DFT results

crystal	case	theory	remark	result
adlayer of atomic Si on Si/Ti-terminated C54-TiSi2(131) (axes a < b < c)	1.11 nm² cell	RPBE//rev-vdW-DF2	not checked against measurements; the surface itself rearranges; at best metastable in rev-vdW-DF2	average formation energy per adsorbate with respect to SiH₄ and H₂ gases, 18.1 adsorbates/nm² 0.20 eV
an adlayer of NH2 on Co/Si-terminated CoSi2(110)	1.21 nm² cell	optB88-vdW//rev-vdW-DF2	not checked against measurements; the surface itself rearranges; at best metastable in rev-vdW-DF2	average formation energy per adsorbate with respect to NH₃ and H₂ gases, 14.0 adsorbates/nm² -0.22 eV
layer of Mo adatoms on the Si-terminated (101̄1) surface of hexagonal MoSi₂	1.07 nm² cell	optB88-vdW//rev-vdW-DF2	not checked against measurements; lies above a mixture of thinner and denser layers in rev-vdW-DF2	average formation energy per adsorbate with respect to solid Mo, 16.9 adsorbates/nm² 0.66 eV; average formation energy per adsorbate with respect to solid Mo, 17.8 adsorbates/nm² 0.65 eV
adsorbed layer of N atoms on Ru(0001)	1.02 nm² cell	RPBE//rev-vdW-DF2	-	adlayer formation energy per adsorbate at 1.0/nm², with gas-phase N₂ as the reference state -0.75 eV; adlayer formation energy per adsorbate at 3.9/nm², with gas-phase N₂ as the reference state -0.61 eV; adlayer formation energy per adsorbate at 5.9/nm², with gas-phase N₂ as the reference state -0.39 eV; adlayer formation energy per adsorbate at 7.9/nm², with gas-phase N₂ as the reference state -0.20 eV; adlayer formation energy per adsorbate at 9.8/nm², with gas-phase N₂ as the reference state 0.03 eV; adlayer formation energy per adsorbate at 11.8/nm², with gas-phase N₂ as the reference state 0.22 eV
an adlayer of MoCp on Mo(110)	1.75 nm² cell	rev-vdW-DF2	not checked against measurements; at best metastable in rev-vdW-DF2; a forced packing, past saturation	ΔE_f per adsorbate at 4.6 nm^-2 vs. Mo(s), CH₄(g), H₂(g), mean 5.15 eV
Me-amd/NiSi(111) (Ni/Si-terminated)	1.54 nm² cell, Me-amd: N,N'-dimethylacetamidinate	rev-vdW-DF2	not checked against measurements; the surface itself rearranges; a forced packing, past saturation	mean energy of formation per adspecies at a surface density of 5.2 nm⁻², relative to CH₄(g), NH₃(g) and H₂(g) 4.65 eV
an adlayer of atomic F on Rh(111)	1.01 nm² cell	r²SCAN+rVV10//rev-vdW-DF2	the slab's lower magnetic state isn't used	adlayer formation energy per adsorbate at 13.9/nm², with gas-phase F₂ as the reference state -2.42 eV; adlayer formation energy per adsorbate at 15.9/nm², with gas-phase F₂ as the reference state -2.30 eV